Computed values

formula, space group, system, theory, result, measured
aluminium (Al), -, "(001) surface, 4.0 Å thick layer", GGA-PBEsol, average nearest-neighbor distance 2.838 Å; distance between the top and bottom atomic planes of the slab 2.080 Å; min. internuclear distance 2.838 Å, -
Zr2Au, I4/mmm, "Ga on the Au site, 1 out of 9", GGA-PBE, ΔE_sub 0.49 eV, -
zincblende cadmium(II) oxide(110) surface, -, 10.7 Å thick layer, GGA-PBEsol, calculated minimum direct band gap 0.432 eV, bulk CdO (Fm-3m): smallest direct gap = 2.3 eV (approximate)
indium tribromide (InBr3), C2/m, -, PBEsol+D3, calculated bandgap energy 2.31 eV, -
chalcopyrite silver aluminum diselenide(110) surface, -, 10.4 Å thick layer, rSCAN, valence band maximum below the vacuum level 6.08 eV, -
NaNCO, Cm, -, GGA-PBEsol, electron effective mass m* 0.66 m0, -
TaPt3SSe7, P3m1, "neutral missing Pt atom (site 3 of 3), supercell size: 36 atoms", PBE+D3(BJ), N(E) within ~0.4 eV of EF 0.473 states/eV per atom, -
PdSeTe, Pca21, -, GGA-PBEsol, formation energy from the elements -0.32 eV atom⁻¹, -